Ti5Nb [P6/mmm] by DFT (LDA) (remark: doubtful: the cell and its end members may not have kept one structure) => alloy formation energy referenced to the P6/mmm phases of titanium and niobium 21.27 meV/atom